Simulation summary

* PtTlH4 (C2/c): r2SCAN wavelength (dip in reflectance) 560 nm, reflectance (dip in reflectance) 21 %
* Cs2BeGeTe4 (Fddd): r2SCAN+rVV10 energy above hull 34 meV/atom, cohesive energy 3.13 eV/atom, density 4.61 g/cm³, formation energy with spin-orbit coupling -0.690 eV/atom
* SnYbBr<sub>4</sub> (No. 10): r2SCAN+rVV10 hole mass (along b) 15 m_e
* ScH2Cl (R-3m): r2SCAN+rVV10 nearest neighbours (Sc–H) 1.98 Å, nearest neighbours (Sc–Cl) 2.60 Å
* SnSbTeSe2 (P21/m): r2SCAN+rVV10 plasma frequency 2.27 eV, rms Fermi velocity 4.25 ×10⁵ m/s, resistivity times mean free path 43.9 ×10⁻¹⁶ Ω m², lowest plasma frequency 1.52 eV, highest plasma frequency 2.89 eV, resistivity times mean free path along best axis 28.2 ×10⁻¹⁶ Ω m²
* Pt<sub>2</sub>Y<sub>6</sub>Se<sub>3</sub>S (No. 12): r2SCAN electrons per atom (filled shells, S 3p) 4.7, band centre from the Fermi level (filled shells, S 3p) -4.86 eV
* Hf3AuC2 (P63/mmc): r2SCAN (remark: metallic, and in good metals electrons carry most of the heat) bulk over shear modulus 2.18, longitudinal sound speed 4.61 km/s, transverse sound speed 2.46 km/s, mean sound speed 2.74 km/s, Debye temperature 330 K, minimum lattice thermal conductivity 0.87 W/(m K)
* Sn<sub>2</sub>CaSb (No. 123): r2SCAN+rVV10 resistivity times mean free path along worst axis 13.3 ×10⁻¹⁶ Ω m²
* Na2CdSiS4 (I-4): r2SCAN volume 24.1 Å³/atom
* Nb<sub>2</sub>Sr<sub>3</sub>O<sub>7</sub> (No. 139): r2SCAN colour CIELAB (L*) 31, colour CIELAB (a*) 44, colour CIELAB (b*) 14, colour CIELAB (C*) 46
* Au<sub>6</sub>PdMg (No. 187): r2SCAN resistivity times mean free path along worst axis 12.0 ×10⁻¹⁶ Ω m²
* In<sub>5</sub>Se<sub>8</sub> (No. 216): r2SCAN+rVV10 plasma frequency 1.47 eV, rms Fermi velocity 1.60 ×10⁵ m/s, resistivity times mean free path 39.4 ×10⁻¹⁶ Ω m², spin polarisation of current -32 %
* PaBa<sub>3</sub>Na<sub>2</sub>S<sub>6</sub> (No. 12): r2SCAN+rVV10 volume 27.9 Å³/atom
* OsCoCe (No. 74): r2SCAN volume 16.9 Å³/atom
* tavorite-type LiVPO<sub>4</sub>F: r2SCAN+U magnetic moment 0.25 μB/atom
* MoEuO<sub>4</sub>Br (No. 2): r2SCAN resistivity times mean free path along worst axis 694 ×10⁻¹⁶ Ω m², spin polarisation of current -92 %